Calculated properties

Calculations on O_Si at the 90° Shockley partial in Si in Fd-3m (Burgers vector 1/6⟨112⟩, line along ⟨110⟩, glide plane (111), core structure: glide set, with the single-period reconstruction, one defect per 15.4 Å of line) with DFT (r2SCAN) yield a distance from O to its nearest atom (at the core, charge 0) of 1.69 Å, a Löwdin charge of O (at the core, charge 0) of -0.77 e, a distance of its best site from the core's centre (charge 0) of 2.1 Å and an excess Voronoi volume of its best site in the clean core (charge 0) of -1.2 %.

Calculations on O replacing C at the 90° Lomer dislocation in C in Fd-3m (Burgers vector 1/2⟨110⟩, line along ⟨110⟩, glide plane (001), core structure: 5/7 ring, one defect per 10.1 Å of line) with DFT (r2SCAN) (remark: the crystal between the cell's cores is strongly sheared) yield a distance from O to its nearest atom (at the core, charge 0) of 1.44 Å, a Löwdin charge of O (at the core, charge 0) of -0.31 e, a distance of its best site from the core's centre (charge 0) of 1.9 Å and an excess Voronoi volume of its best site in the clean core (charge 0) of 29.4 %.